DFT results

Formula; Symmetry; Case; Functional; Remark; Result
SnHfNb2S8; P2/m, #10; V_Nb^0 (site 1 of 2), 24-atom supercell; MS-B86bl; doubtful: the cell, or its vacuum, may be too small for this result; density of states within about 0.4 eV of the Fermi energy 0.441 states/eV per atom
AlB2-type MgB2; P6/mmm; P substituting for B, 1 in 48; r2SCAN+rVV10; -; density of states within about 0.4 eV of the Fermi energy 0.205 states/eV per atom
Mn2Fe5Co; P3m1; Zn substituting for Mn (next to 6 Fe and 6 Mn), 25% Zn; DFT-HSE06; -; "density of states within about 0.4 eV of the Fermi energy 0.438 states/eV per atom; spin polarization around the Fermi energy -45.71 %; net magnetic moment of the simulation cell (spin only) 46.1 Bohr magnetons; largest atomic spin magnetic moment 4.031 Bohr magnetons"
Zr4InN3; P63/mmc, #194; V_N^0 (site 1 of 2), 48-atom supercell; BEEF-vdW; -; density of states within about 0.4 eV of the Fermi energy 0.340 states/eV per atom
Ti2Rh9Cu; P4/mmm, #123; H_i^0, 48-atom supercell; optPBE-vdW; -; density of states within about 0.4 eV of the Fermi energy 0.915 states/eV per atom
SrNbO3; R-3c, #167; V_Sr^0, 40-atom supercell; DFT-HSE06; doubtful; density of states within about 0.4 eV of the Fermi energy 0.205 states/eV per atom
Ca2MgCoS4; Pmm2, #25; -; DFT-PBEsol; -; "density of states within about 0.4 eV of the Fermi energy 0.474 states/eV per atom; spin polarization around the Fermi energy -43.55 %; largest atomic spin magnetic moment 0.838 Bohr magnetons; ΔE_mix vs. Pmmn CaMgS2 and Pmmn CaCoS2 97.42 meV atom⁻¹"
Mg12PtIn3; P4/mmm, #123; -; AM05; -; density of states within about 0.4 eV of the Fermi energy 0.421 states/eV per atom
Ge7Si3C4; Cm; neutral Ge interstitial, 42-atom cell; DFT-HSE06; -; density of states within about 0.4 eV of the Fermi energy 0.124 states/eV per atom
Zr5NbC5; C2/m, #12; Mo_Zr (site 1 of 3), 1 out of 15; r2SCAN+D3(BJ)-ATM; -; density of states within about 0.4 eV of the Fermi energy 0.338 states/eV per atom
FeB-type titanium monosilicide; Pnma, #62; Ag_Ti, 1 out of 16; AM05; -; density of states within about 0.4 eV of the Fermi energy 0.470 states/eV per atom
CoPt3; Pm-3m, #221; Ni_Pt, 1 out of 24; DFT-PBEsol; -; "density of states within about 0.4 eV of the Fermi energy 1.320 states/eV per atom; spin polarization around the Fermi energy -45.25 %; largest atomic spin magnetic moment 1.910 Bohr magnetons"
Zr5Co2Ga; I4/mcm, #140; Zn_Ga, 1 out of 4; MS-PBEl; -; density of states within about 0.4 eV of the Fermi energy 1.131 states/eV per atom
SnGe2; I41/amd, #141; -; N12; -; density of states within about 0.4 eV of the Fermi energy 0.093 states/eV per atom
Ba2Pd4SnSb3; P-4m2, #115; V_Sb^0 (5-fold site), 30-atom supercell; DFT-PBEsol; -; density of states within about 0.4 eV of the Fermi energy 0.471 states/eV per atom
TaNb14Mo; P4/mmm, #123; V_Nb^0 (site 5 of 5), 32-atom supercell; DFT-r2SCAN; -; density of states within about 0.4 eV of the Fermi energy 1.176 states/eV per atom